Calculated properties

## TiNiCo2 in P4/mmm, at 7.5 GPa
GGA-PBEsol results
change in volume: -3.224 %

## TiMoReS6 in P3m1, at p = 2 GPa
r²SCAN+rVV10 results
change in volume: -3.894 %